| crystal | symmetry | functional | atomic volume [Å³ per atom] |
|---|---|---|---|
| trigonal Al1 Sb2 Sc1 | P3m1 | DFT-PBEsol | 32 |